Calculated properties

- bare Ru(0001), Cl atom (bonded to Si, and to Ru of the surface; one of 2 alike) of intact adsorbed SiMe2Cl2, coverage 0.99 per nm²: r2SCAN ΔSCF on r2SCAN+rVV10 geometries (remark: not checked against measurements; at best metastable, as a reacted form is lower) core-level Cl 2p3/2 binding-energy shift (relative to Cl bonded to Si in gaseous SiMe2Cl2, after adding the adsorbate-free surface's work function) -0.41 eV, initial-state part of the Cl 2p3/2 shift (relative to Cl bonded to Si in gaseous SiMe2Cl2, after adding the adsorbate-free surface's work function) 2.14 eV, final-state (screening) part of the Cl 2p3/2 shift (relative to Cl bonded to Si in gaseous SiMe2Cl2, after adding the adsorbate-free surface's work function) -2.55 eV
- am-Ta$_2$O$_5$ with a surface OH concentration of 4.7 per nm², Cl atom (in Cl3Ti; bonded to Ti; accepting an H bond from O; one of 3 alike) of the adsorbed product of the step O-H* + TiCl4 → O-TiCl3* + HCl, coverage 0.79 × 10¹⁴ cm⁻²: PBEsol ΔSCF on r2SCAN+rVV10 geometries (remark: not checked against measurements; one small patch, and a learned potential made the glass; the surface is metastable, as it has a lower form; the product may have lower forms) Cl 2p3/2 binding energy shift relative to Cl bonded to Ti in gas-phase TiCl$_4$ -2.86 eV
- α-cristobalite SiO2(101) with 4.9 single silanols per nm², Cl atom (in Cl3HMoO2; bonded to Mo; accepting 2 H bonds from O; one of 2 alike) of the adsorbed product of the step O-MoCl4* + H2O2 → O-MoCl3(OOH)* + HCl (earlier: MoCl5 binds at O-H and loses Cl as HCl), coverage 0.61 per nm²: HSE06 ΔSCF on r2SCAN+rVV10 geometries (remark: not checked against measurements; the product may have lower forms) Cl 2p3/2 binding energy shift relative to Cl bonded to H in gas-phase HCl -2.72 eV
- bare cubic TaN(100), distorted, Cl atom (bonded to Mo, and to Ta of the surface; Cl-Mo 2.52 Å, Cl-surface Ta 2.46 Å; one of 2 alike) of intact adsorbed MoCl5, coverage 0.65 per nm²: PBEsol ΔSCF on r2SCAN+rVV10 geometries (remark: not checked against measurements; the thin slab distorts; the surface is metastable, as it has a lower form; may be in another magnetic state; the slab is probably too thin, so it may be 0.4 eV off) ΔBE(Cl 2p3/2) vs. Cl bonded to H in HCl(g) (adsorbate-free surface work function Φ added) -4.82 eV
- clean (-111) face of HfO$_2$ in the monoclinic phase, Cl atom (bonded to Ta; Cl-Ta 2.32 Å) of intact adsorbed TaCl5, coverage 0.76 × 10¹⁴ cm⁻²: PBEsol ΔSCF on r2SCAN+rVV10 geometries (remark: not checked against measurements) core-level Cl 2p3/2 binding-energy shift relative to Cl bonded to Ta in gaseous TaCl$_5$, a mean over 5 such atoms -2.14 eV
- AlN(0001) with 0.75 F per top-layer Al atom, Cl atom (bonded to Mo; one of 2 alike) of intact adsorbed MoO2Cl2, coverage 1.00 × 10¹⁴ cm⁻²: HSE06 ΔSCF on r2SCAN+rVV10 geometries (remark: not checked against measurements; the slab has an unscreened polarization field; a bond of the surface opens; less sure, as electrons probably drifted into a level that the hole pulls down) Cl 2p3/2 binding energy shift relative to Cl bonded to Mo in gas-phase MoO$_2$Cl$_2$ -0.58 eV
- bare Cu(100) surface, Cl atom (bonded to 4 Cu of the surface) of reacted SiCl4 (split into Cl3Si (on Cu) and Cl (on Cu)), coverage 0.99 × 10¹⁴ cm⁻²: RPBE ΔSCF on r2SCAN+rVV10 geometries (remark: not checked against measurements; other products may be lower) ΔBE(Cl 2p3/2) vs. Cl bonded to Si in SiCl$_4$(g) (adsorbate-free surface work function Φ added) -3.51 eV